According to MS0, the neutral point defect v_Sc (site 2 of 2) in La1 Sc6 Y1 [P-6m2] (supercell of 24 atoms) has a density of states within about 0.4 eV of the Fermi level of 1.525 states/eV per atom.
According to r²SCAN+D3(BJ)-ATM, the (100) surface of Y5InSe4 [I4/m] (9.2 Å film) has a work function of 2.98 eV.
At the r²SCAN level, Ir substituting for Co in Y2Ru3CoSi4 [P-4m2] (1 in 4) shows a density of states within about 0.4 eV of the Fermi level of 0.441 states/eV per atom.
According to PET-OMat-S (machine-learned potential), the neutral point defect v_K in As1 I6 K1 Na2 [R3] (40 atoms per supercell, pure elements as reference) has a formation energy of 3.02 eV.
At the HSE06 level, the point defect S_N (3-fold site) in a sheet of ditungsten trinitride (1 of 21 replaced) (remark: doubtful: the cell isn't fully relaxed) shows a density of states within about 0.4 eV of the Fermi level of 0.202 states/eV per atom.
At the HSE06 level, the (010) face of In1 Pt5 [Cmmm] (thickness t = 6.0 Å) (remark: doubtful: it includes the strain energy of another functional's geometry) shows a surface energy of 1.91 J/m2.
At the MACE-MPA-0 (machine-learned potential) level, Se5 Sn4 [I4/m] shows a shear modulus (Hill average) of 16.86 GPa, a Young's modulus (Hill average) of 43.80 GPa, an elastic constant C11 of 66.50 GPa, an elastic constant C12 of 19.28 GPa, an elastic constant C13 of 17.53 GPa and an elastic constant C33 of 87.21 GPa.
According to HSE06, the (11-20) face of Al4 Co2 Ni1 [R3m] (thickness t = 4.1 Å) has a density of states within about 0.2 eV of the Fermi level of 0.355 states/eV per atom and a largest spin moment on one atom of 1.829 μB.
At the PET-OMat-S (machine-learned potential) level, Br4 K2 Sn1 [C2/m] shows a volume of 37.2 Å³/atom.
At the PET-OMat-S (machine-learned potential) level, Li3 P1 Te4 [Pmn21] shows an elastic Debye temperature of 157.5 K.
According to HISS, the (100) face of Ge2 Mn2 Yb1 [I4/mmm] (thickness t = 5.8 Å) has a calculated band gap of 0.00 eV.
At the PBEsol+D3(BJ) level, the (100) face of gallium monoarsenide [P42/mnm] (thickness t = 10.4 Å) (remark: doubtful: it includes the strain energy of another functional's geometry) shows a surface energy of 0.68 J/m2. As measured, GaAs (F-43m) has a surface energy of 0.76 J/m² ((110) face, fracture surface energy).
According to r²SCAN, Ag1 Au1 In3 Pd1 Y3 [P3] has a lattice constant a of 7.854 Å and a lattice constant c of 3.782 Å.
At the r²SCAN level, the neutral point defect v_Hf (16-fold site) in Al7 Hf3 Pd2 [C2/m] (supercell of 36 atoms) shows a mean outward shift of the defect site's first shell of neighbours of 0.041 Å and a largest shift of a host atom of 0.340 Å.
According to GGA-PBEsol, the (100) face of Fe7 Si1 [I4/mmm] (thickness t = 9.8 Å) has a mean distance to the nearest neighbour of 2.378 Å, a distance between the film's outermost nuclei of 7.950 Å and a shortest distance between two atoms of 2.334 Å.
At the r²SCAN+D3(BJ) level, the point defect Nb_Ta in Hf1 Se6 Sn1 Ta1 [P3m1] (1 of 4 replaced) shows a substitution energy of -0.19 eV.
According to GGA-PBEsol, Cs2LiAgBr3Cl [P4mm] has a shear modulus (Hill average) of 5.51 GPa, a Young's modulus (Hill average) of 15.01 GPa, an elastic constant C11 of 24.56 GPa, an elastic constant C12 of 21.90 GPa, an elastic constant C13 of 8.31 GPa and an elastic constant C33 of 35.87 GPa.
According to GGA-PBEsol, Sn substituting for Ta in TaCr2 [Fd-3m] (1 in 8) has a substitution energy of 0.61 eV.
According to optPBE-vdW, the (10-10) face of Co2 Pd1 [P-62m] (thickness t = 15.5 Å) has a work function of 4.82 eV.
According to r²SCAN, the neutral point defect v_Zr (next to 2 C and 4 N) in C1 Hf6 N7 Zr2 [Pmmm] (supercell of 32 atoms) has a density of states within about 0.4 eV of the Fermi level of 0.231 states/eV per atom.
At the SOGGA level, the (100) face of Mo1 V3 [Immm] (thickness t = 9.0 Å) (remark: doubtful: it includes the strain energy of another functional's geometry) shows a surface energy of 3.28 J/m2.
At the GGA-PBEsol level, a neutral S vacancy (site 1 of 4) in Cd6ZnS7 [I-4m2] (28-atom cell, from the pure elements) shows a formation energy of 2.59 eV.
According to optB86b-vdW, a neutral Pt vacancy (site 4 of 5) in WPt14Pd [P4/mmm] (32-atom cell, from the pure elements) (remark: doubtful: it includes the strain energy of another functional's geometry) has a formation energy of 1.17 eV.
According to HISS, the (010) face of Br1 Cl1 H1 Tl1 [Cm] (thickness t = 7.5 Å) (remark: doubtful: it includes the strain energy of another functional's geometry) has a surface energy of 0.06 J/m2.
At the rVV10 level, Zr2WTiTe8 [C2/m] shows a mean spacing of the layers of 6.744 Å.
According to r²SCAN+SOC, the (001) surface of UMoC2 [Pnma] (5.5 Å film) (remark: doubtful: it includes the strain energy of another functional's geometry) has a surface energy of 3.12 J/m2.
At the r²SCAN level, the point defect Cu_Cr in C40 chromium disilicide [P6222] (1 of 9 replaced) shows a lattice constant a of 4.388 Å, a lattice constant c of 6.339 Å, a mean distance from the doped site to its 10 nearest neighbours of 2.532 Å and a change in volume per atom of 1.679 %.
At the HSE12s level, the (100) face of As1 N1 Sr2 Zn1 [P21/m] (thickness t = 6.5 Å) shows a calculated band gap of 0.90 eV.
According to GGA-PBEsol, Ta2AgAl3 [P63/mmc] has an elastic constant C33 of 339.4 GPa, an elastic constant C44 of 99.17 GPa, a Poisson's ratio (Hill average) of 0.241, a longitudinal speed of sound in a polycrystal of 5.594 km/s, a transverse speed of sound in a polycrystal of 3.267 km/s and an elastic Debye temperature of 431.6 K.
At the LDA level, Ca2 Ge3 O8 [C2/m] shows a calculated band gap of 3.18 eV.
At the GGA-PBEsol level, N4 Nb3 V1 [P3m1] shows a formation energy of -0.89 eV/atom.
According to GAM, the point defect Ti_Al in ordered Ga0.5Al0.5Sb [I-42d] (1 of 10 replaced) has a calculated gap between filled and empty levels of 0.000 eV.